Calculated properties

MACE-MPA-0 (machine-learned potential) gives Sn₂C₃ in I4̄m2, no. 119 a V/N of 14 Å3/atom.